Computed values

Formula; Space group; System; Method; Remark; Result
ordered Hf0.5Zr0.5O2; No. 7; complex formed by Sr at the Hf position and Ta at the Hf position (Sr_Hf–Ta_Hf), polar orthorhombic phase, Hf and Zr in alternate (001) planes, charge 0, spin 1/2, about C1 symmetry, nucleus: O with 1 Hf at 2.08 Å, 1 O at 2.08 Å, 1 Zr at 2.10 Å and 1 Sr at 2.33 Å, with the most spin; r²SCAN on HSE06 geometries; this charge is never the stable one; "quadrupole coupling eQVzz/h of ¹⁷O -9.04 MHz; net spin on the atom (in its Voronoi cell) 0.559 electrons"
α-Al2O3; R-3c; Ir on Al's site, charge -1, spin 1/2, about C1 symmetry, nucleus: O with 4 Al at 1.80 to 2.02 Å, 4.3 Å from the atom with the most spin; r²SCAN on HSE06 geometries; the sign means little, as η is near 1; quadrupole coupling eQVzz/h of ¹⁷O -2.11 MHz
monoclinic HfO2; No. 14; complex formed by S at the O position and Ti at the Hf position (S_O–Ti_Hf), charge -1, spin 1/2, on the O site with 3 Hf at a mean 2.08 Å, about C1 symmetry, nucleus: O with 1 Ti at 2.02 Å and 3 Hf at 2.10 to 2.20 Å, 2.02 Å from the atom with the most spin; HSE06; the sign means little, as η is near 1; "quadrupole coupling eQVzz/h of ¹⁷O 0.68 MHz; field-gradient asymmetry η 0.94"
m-ZrO2; -; complex formed by F at the O position and Ga at the Zr position (F_O–Ga_Zr), charge +1, spin 1/2, on the O site with 3 Zr at a mean 2.09 Å, about C1 symmetry, nucleus: O with 1 Ga at 2.12 Å and 2 Zr at 2.30 to 2.33 Å, with the most spin; r²SCAN on HSE06 geometries; a lower, rearranged state exists; "quadrupole coupling eQVzz/h of ¹⁷O -13.0 MHz; net spin on the atom (in its Voronoi cell) 0.812 electrons"